Computed values

formula  space group  system  method  remark  energy of formation [eV]
beta-ZnCePO  -  neutral P-site vacancy (VP), 32-atom cell, from the pure elements  DFT (r2SCAN)  doubtful: it includes the strain energy of another functional's geometry  2.75
monoclinic Cd4SSe3  #12  neutral S-site vacancy (VS), 32-atom cell, from the pure elements  hybrid DFT (HSE06)  doubtful: it includes the strain energy of another functional's geometry  2.23
trigonal sodium strontium vanadium fluoride NaSrVF6  #149  neutral H interstitial (H_i), 27-atom cell, from the pure elements  DFT-PBEsol  -  1.69
trigonal InB3N4  #156  neutral B-site vacancy (VB) (site 2 of 3), 32-atom cell, from the pure elements  PET-OMAD-S+D3(BJ) (machine-learned potential)  -  7.24
artroeite (H2PbAlO2F3)  -  neutral F-site vacancy (VF) (next to 1 Al), 36-atom cell, from the pure elements  DFT-PBEsol  -  5.82
Pd2AuSn4  R-3m  neutral Sn vacancy (6-fold site), 28-atom cell, from the pure elements  PET-MAD-S 1.6 (machine-learned potential)  -  1.36
orthorhombic strontium tin sulfide SrSnS3  #63  neutral native S interstitial (S_i), 30-atom cell, from the pure elements  rev-vdW-DF2  doubtful: it includes the strain energy of another functional's geometry  1.21
YPdZnGe2  I-4m2  neutral Ge-on-Pd antisite, 25-atom cell, from the pure elements  DFT (r2SCAN)  -  3.19
Hf6Zr2N  Fm-3m  neutral Zr vacancy, 36-atom cell, from the pure elements  PET-OMAD-S (machine-learned potential)  -  2.36
monoclinic SnPbLi2S2Se2  #5  neutral H interstitial (H_i), 32-atom cell, from the pure elements  DFT-PBEsol  -  1.17
monoclinic Ga7P3AsSb3  #8  neutral Ga-site vacancy (VGa) (site 7 of 7), 42-atom cell, from the pure elements  MACE-MPA-0 (machine-learned potential)  -  1.54
trigonal TaSn2 intermetallic  #151  neutral Ta on the Sn site (TaSn), 27-atom cell, Ta-rich  DFT (r2SCAN)  -  0.57
Ca6Mg2N  Fm-3m  neutral Ca interstitial, 36-atom cell, from the pure elements  PET-OMat-S (machine-learned potential)  -  2.43
hexagonal Mg3Ir2RhSn3 intermetallic  #189  neutral Rh on the Ir site (RhIr), 27-atom cell, from the pure elements  rev-vdW-DF2  doubtful: it includes the strain energy of another functional's geometry  -0.28
LiZnCl3  -  neutral Cl vacancy (2-fold site) in a sheet, 40-atom cell, from the pure elements  hybrid DFT (HSE06)  doubtful: it includes the strain energy of another functional's geometry  3.73
hexagonal MnAuCu6 intermetallic  #187  neutral Mn on the Cu site (MnCu) (site 1 of 2), 24-atom cell, from the pure elements  BEEF-vdW  not the ground state; doubtful: it includes the strain energy of another functional's geometry  0.43
cubic Mg2LaAg intermetallic  #216  neutral Mg-site vacancy (VMg) (next to 4 Ag and 4 Mg), 64-atom cell, from the pure elements  hybrid DFT (HSE06)  doubtful: it includes the strain energy of another functional's geometry  1.81
tetragonal Ba2FeTaO6 (barium iron tantalate)  #123  neutral O-site vacancy (VO) (next to 1 Fe and 1 Ta), 30-atom cell, from the pure elements  DFT-PBEsol  not the ground state  4.24
cubic HfZrMnFe intermetallic  #216  neutral Zr on the Fe site (ZrFe), 32-atom cell, from the pure elements  MACE-MPA-0 (machine-learned potential)  -  1.97
Pb2CdSnSe4  R-3m  neutral Pb vacancy, 32-atom cell, from the pure elements  r²SCAN+SOC  doubtful: it includes the strain energy of another functional's geometry  1.25
monoclinic La2Ti2O7 (lanthanum dititanate)  #12  neutral Ti-site vacancy (VTi), 33-atom cell, from the pure elements  r²SCAN+rVV10  -  13.82
CaAg2TeSe4  Imma  neutral Ag vacancy (site 2 of 2), 32-atom cell, from the pure elements  r²SCAN+D3(BJ)-ATM  doubtful: it includes the strain energy of another functional's geometry  0.44
monoclinic AlGa5As5Sb  #6  neutral Al on the Ga site (AlGa) (site 1 of 5), 24-atom cell, from the pure elements  hybrid DFT (HSE06)  doubtful: it includes the strain energy of another functional's geometry  -0.24
VW2MoSi8  P4/mmm  neutral W-on-V antisite, 48-atom cell, from the pure elements  MACE-MPA-0 (machine-learned potential)  -  0.29